Computed values

RPBE + Boltzmann transport with electron-phonon scattering predicts that L21 Cu2HfAl (remark: the same calculation in r2SCAN missed its lab check on Hall coefficients for a constant mean free path) has a 295 K ordinary Hall coeff. (low field, − for electrons, + for holes) of -2.69 ×10⁻¹⁰ m³/C and a phonon-limited Hall mobility μH at 295 K of 20 cm² V⁻¹ s⁻¹.
r2SCAN+rVV10 predicts that the reaction O-H* + Hf(NMe2)4 → O-Hf(NMe2)3* + HNMe2 (Hf(NMe2)4 = tetrakis(dimethylamido)hafnium) at a full inhibitor layer of (dimethylamino)trimethylsilane (bound by SiMe3(NMe2) + H* → SiC3H9* + C2H7N; 2.7 per nm²), less one molecule per cell, on amorphous Al2O3 with 7.2×10¹⁴ OH/cm² (1.11 nm² cell) (remark: not checked against measurements; one patch of a glass that a learned potential made; the slab has a lower form) has a transition-state energy relative to the separated reactants of -0.74 eV, an Ea from the adsorbed state of 0.31 eV, a reaction energy to the adsorbed products, relative to the separated reactants of -1.45 eV and a reaction energy from the separated reactants to the separated products of -1.38 eV.